First-principles data

Mo4GaCP2 (space group P-3m1) by r²SCAN => atomic volume 14.1 Å³/atom
LaBiSc2O6 (space group I-42m, No. 121) by r²SCAN (remark: doubtful: it includes the strain energy of another functional's geometry) => formation enthalpy -3.14 eV atom⁻¹
Ba3ZrTi2O9 (space group P4mm, No. 99), under 10 GPa pressure by PBEsol => cell parameter a 3.989 Å, lattice constant c 11.88 Å, ρ_calc 6.528 g/cc, nearest-neighbor distance averaged over all atoms 2.123 Å, minimum distance from O to its nearest neighbors 1.909 Å, longest O bond length in the first coordination shell 2.095 Å
ordered Mg0.5Zn0.5O (space group R3m, No. 160) by LAK => atomic volume 12.1 Å³/atom
InAl2AsSb2 (space group P3m1, No. 156) by MS2 (remark: doubtful: the gap is so narrow that the bands may be inverted) => hole eff. mass (directional harmonic avg.) 0.149 m0
Ti5Nb2N7 (space group C2/m, No. 12) by r²SCAN (remark: doubtful: it includes the strain energy of another functional's geometry) => formation enthalpy -1.72 eV atom⁻¹
Zn2SeTe (space group P3m1), -1.2% uniaxial strain along [0001] by PBE+D3(BJ) => effective mass of electrons 0.10 m0
CdI2-type SiS2 (space group P-3m1, No. 164) by PBE+D3(BJ) => ρ_calc 2.889 g/cc, nearest-neighbor distance averaged over all atoms 2.303 Å, cell parameter a 3.265 Å, lattice constant c 5.740 Å, minimum Si–neighbor distance d_min 2.303 Å [experiment: SiS2 (Ibam): density = 2020 kg/m³ (298 K)]
Mg2CoV2O8 (space group Cmce) by PBE+U => maximum local spin moment 2.700 μB
Mn2PCl (space group Cm, No. 8) by PBE (remark: doubtful: it includes the strain energy of another functional's geometry) => formation enthalpy -0.07 eV atom⁻¹
TaCu (space group P4/nmm, No. 129) by PET-OMat-S (machine-learned potential) => atomic volume 15.3 Å³/atom
CuGaSSe (space group I2_12_12_1, No. 24) by PBE => atomic volume 21.1 Å³/atom
h-BN by PBEsol => calculated band-gap energy 3.44 eV [experiment: band gap = 6.1 eV (h-BN)]
CsRbSnFI5 (space group Imm2, No. 44) by PBEsol (remark: doubtful) => hole eff. mass (directional harmonic avg.) 0.847 m0
B2 PdZn (space group Pm-3m, No. 221) by LDA => density of electronic states g(E) within roughly 0.2 eV on either side of the Fermi level 0.417 states/eV per atom, Fermi-surface average of vF 6.628 10⁵ m/s
SnSiSe4 (space group P-3m1) by LDA (remark: doubtful) => density of electronic states g(E) within roughly 0.4 eV on either side of the Fermi level 0.333 states/eV per atom
Ba2PbSnO6 (space group P4/mmm, No. 123), uniaxial [110] strain of +1%, laterally clamped by r²SCAN (remark: doubtful: the average over energy may be far from the value at the Fermi level itself, and can even change the other way) => density of electronic states g(E) within roughly 0.2 eV on either side of the Fermi level 0.197 states/eV per atom
ZrTaNb2N4 (space group P3m1, No. 156) by LDA (VWN) => density of electronic states g(E) within roughly 0.2 eV on either side of the Fermi level 0.210 states/eV per atom
FeNi2 (space group Cmmm, No. 65) by PBE => ρ_calc 8.568 g/cc, nearest-neighbor distance averaged over all atoms 2.501 Å, cell parameter a 3.538 Å, b lattice parameter 10.69 Å, lattice constant c 3.552 Å [experiment: FeNi2 (awaruite, Pm-3m): density = 8.1 g/cm³ (natural mineral, specific gravity, minor Co, S and SiO2)]
diamond (C), shear strain of +1.8% between the [110] and [001] directions by PET-OMat-S (machine-learned potential) => ΔE vs. the undeformed cell 3.183 meV atom⁻¹, shear stress 9.856 GPa
NaNbO3 (space group R3c) by HSE06@PBE => calculated band-gap energy 4.58 eV [experiment: NaNbO3 (Pbcm): band gap = 3.48 eV]
LuF3 (space group P-3m1, No. 164), under 8 GPa pressure by HSE06@PBE => calculated band-gap energy 10.07 eV
MgPt (space group P2_13, No. 198) by WC => calculated band-gap energy 0.00 eV
In3NP2 (space group Pm, No. 6), biaxially strained by -1.6% in the (001) plane by PBEsol => atomic volume 21.1 Å³/atom